{"formula": "Bi2Pd", "sg": "I4/mmm", "case": "(100) surface, 5.0 Å film", "xc": "GGA-PBE", "surface formation energy [J/m²]": 0.56}
{"formula": "face-centered cubic Au", "lab value": "longitudinal speed of sound 3.2 km/s (298 K, approximate typical value), transverse speed of sound 1.2 km/s (approximate), Debye temperature 165 K (fcc, 0 K, calorimetric)", "xc": "PET-MAD-S 1.6 (machine-learned potential)", "polycrystalline longitudinal sound velocity [km/s]": 2.834, "v_t (polycrystal) [km/s]": 1.097, "Debye temperature Θ_D from the average sound velocity [K]": 141.7}
{"formula": "C4Hf3Ta", "sg": "P-43m", "xc": "GGA-PBEsol", "calculated band gap [eV]": 0.00}
{"formula": "BN", "sg": "Fmm2", "case": "sheet, 5 layers", "xc": "GLLB-SC", "remark": "doubtful", "average electron effective mass [m_0]": 0.55}
{"formula": "S3SeSn2", "sg": "P3m1", "case": "neutral Se-on-Sn antisite defect (next to 3 S and 3 Se), supercell size: 24 atoms, reference: pure elements", "xc": "PBE+D3(BJ)", "formation energy [eV]": 1.76}
{"formula": "Janus PtSSe", "case": "two-dimensional structure, 2 layers thick", "xc": "PBE+D3(BJ)", "cleavage energy [J/m²]": 0.72}
{"formula": "Ag2AsClTl2(100) surface", "sg": "Pmn2_1", "case": "4.6 Å thick film", "xc": "GGA-PBEsol", "remark": "doubtful: it includes the strain energy of another functional's geometry", "surface formation energy [J/m²]": 0.28}
{"formula": "AgPb", "sg": "Pm-3m", "xc": "GGA-PBE", "V/N [Å^3/atom]": 24.5}
{"formula": "CuPt-type AsGa2Sb", "xc": "GGA-PBE", "DOS within ~0.4 eV of E_F [states/eV per atom]": 0.047}
{"formula": "GaIn3Sb4", "sg": "P-43m", "xc": "GGA-PBEsol", "remark": "doubtful", "v_t (polycrystal) [km/s]": 1.612, "Debye temperature Θ_D from the average sound velocity [K]": 168.1}
{"formula": "O6PbSr2Zr", "sg": "Fm-3m", "xc": "GGA-PBE", "V/N [Å^3/atom]": 15.2}
{"formula": "HfS2Se2Sn", "sg": "P3m1", "case": "neutral S monovacancy (next to 3 Hf), cell size N_atoms = 24", "xc": "PBE+D3(BJ)", "remark": "doubtful: the moment doesn't fit the electron count, so bands are partly filled on this k-mesh", "calculated largest eigenvalue gap in the neighborhood of the Fermi level [eV]": 0.325, "calculated occupied-unoccupied gap [eV]": 0.000}
{"formula": "AgAlCo(100) surface", "sg": "I4mm", "case": "5.8 Å thick film", "xc": "GGA-PBEsol", "surface formation energy [J/m²]": 1.93}
{"formula": "Si", "sg": "I-43m", "case": "substitutional Al (site 2 of 4), on 1 of 46 sublattice sites", "lab value": "undoped Si (cubic, Fd-3m): band gap 1.11 eV", "xc": "PBE0", "calculated largest eigenvalue gap in the neighborhood of the Fermi level [eV]": 1.386, "calculated occupied-unoccupied gap [eV]": 0.881, "cell spin magnetic moment [μ_B]": 1, "highest spin magnetic moment among all atomic sites [μ_B]": 0.048}
{"formula": "BPTa2", "case": "(11-20) slab, about 8 Å thick, orientation given in the ordered crystal's axes, with gallium in place of the outermost boron", "xc": "r2SCAN+SOC", "calculated band gap [eV]": 0.00}
{"formula": "beta-Ge3N4(0001) surface", "case": "7.7 Å thick film", "xc": "GGA-PBEsol", "calculated direct gap E_g,dir [eV]": 0.843}
{"formula": "Co5Mg12Ni", "sg": "C222", "xc": "EAM (force field)", "remark": "doubtful: it relaxed to a cell whose proportions differ from the given one's by over 8%", "V/N [Å^3/atom]": 19.1}
{"formula": "Hf3ZrO8", "sg": "P1", "case": "neutral O vacancy (site 2 of 8), 24-atom cell, from the pure elements", "xc": "revPBE", "remark": "doubtful: it includes the strain energy of another functional's geometry", "formation energy [eV]": 6.06}
{"formula": "rock-salt CaO", "sg": "Fm-3m", "case": "(110) surface, 5.1 Å film", "xc": "GGA-PBE", "nearest-neighbor distance averaged over all atoms [Å]": 2.343, "film thickness (nucleus to nucleus) [Å]": 3.217, "minimum interatomic distance [Å]": 2.339}
{"formula": "Al4AsP2Sb", "sg": "Cm", "xc": "PBE+D4", "remark": "doubtful", "average electron effective mass [m_0]": 0.34}
{"formula": "BaZnAsF", "sg": "P4/nmm", "xc": "PBE+D3(BJ)", "calculated largest eigenvalue gap in the neighborhood of the Fermi level [eV]": 0.261, "calculated occupied-unoccupied gap [eV]": 0.261}
{"formula": "O4SiSn", "sg": "C222_1", "xc": "MACE-MPA-0 (machine-learned potential)", "polycrystalline shear modulus in the Voigt-Reuss-Hill approximation [GPa]": 19.84, "Young's modulus (Voigt–Reuss–Hill average) [GPa]": 44.30, "highest phonon frequency at q = 0 for the cell used in the calculation [cm⁻¹]": 990.0}
{"formula": "Al3Rh(110) surface", "sg": "P4/mmm", "case": "6.0 Å thick film", "xc": "WC", "electron work function [eV]": 4.36}
{"formula": "ClScTe", "case": "two-dimensional structure, biaxial strain ε_∥ = +1%", "xc": "GGA-PBEsol", "unit cell dimension a [Å]": 3.899, "separation of the outermost nuclei along the surface normal [Å]": 3.121}
{"formula": "MoS4Ta", "sg": "Pm", "xc": "PBE+D3(BJ)", "V/N [Å^3/atom]": 17.8}
{"formula": "SrH2", "sg": "Fm-3m", "case": "(110) surface, 8.3 Å film", "xc": "WC", "ionization potential (IP) [eV]": 3.31}
{"formula": "AsFeNa", "sg": "P4/nmm", "xc": "SevenNet-l3i5 (machine-learned potential)", "V/N [Å^3/atom]": 17.8}
{"formula": "zinc-blende CSn(110) surface", "case": "film thickness: 5.3 Å, termination: H", "xc": "HSE06@PBE", "calculated direct gap E_g,dir [eV]": 3.326}
{"formula": "AsGaNi2", "sg": "Pmn2_1", "xc": "GGA-PBEsol", "formation energy per atom [eV per atom]": -0.38}
{"formula": "Sc2BC2", "sg": "I4/mmm", "case": "neutral C vacancy, 25-atom cell, from the pure elements", "xc": "GGA-PBEsol", "formation energy [eV]": 1.67}
{"formula": "rock-salt CZr", "case": "substitutional N on the C site, on 1 of 16 sublattice sites", "xc": "GGA-PBEsol", "DOS within ~0.4 eV of E_F [states/eV per atom]": 0.165}
{"formula": "GeS2Sn", "sg": "Pmc2_1", "case": "two-dimensional structure, 4 layers thick", "xc": "HSE06@PBE", "remark": "doubtful", "conduction band minimum below the vacuum level [eV]": 2.97}